Formula & Space group & System & Theory & Remark & Specific surface energy [J/m²] \\
\hline
SnRh5 & C2/m & (010) slab, slab thickness = 5.8 Å & PET-OMat-S (machine-learned potential) & - & 1.94 \\
RuCs4O4 & I4/m & (100) slab, slab thickness = 4.3 Å & PBEsol & not the ground state & 0.32 \\
Al3Ir & P63/mmc & (0001) slab, slab thickness = 3.9 Å & PET-OMat-S (machine-learned potential) & - & 1.48 \\
NbTi2Ge6 & C222 & (001) slab, slab thickness = 13.5 Å & vdW-DF2 & doubtful: it includes the strain energy of another functional's geometry & 1.02 \\
Pt3Te8 & R-3 & (0001) slab, slab thickness = 10.8 Å & MACE-MPA-0 (machine-learned potential) & - & 0.36 \\
Ba2Cu6P3 & P-62m & (10-10) surface, 6.7 Å film & HSE06 & doubtful: it includes the strain energy of another functional's geometry & 0.58 \\
MoTa2 & C2/m & (100) slab, slab thickness = 12.0 Å & PBEsol & - & 3.26 \\
TaW2MoN4 & P-6m2 & (11-20) surface, 7.1 Å film & PBEsol & - & 2.84 \\
OsK2O2Cl4 & I4/mmm & (101) slab, slab thickness = 21.7 Å & HSE06 & - & 0.04 \\
Sc2GaSn3 & I41/amd & (001) surface, 7.5 Å film & PBEsol & - & 1.08 \\
AgHf6Sb2 & P-62m & (10-10) slab, slab thickness = 6.7 Å & r2SCAN & - & 1.75 \\
MoZrN & P4/nmm & (100) slab, slab thickness = 11.2 Å & PBEsol & - & 3.12 \\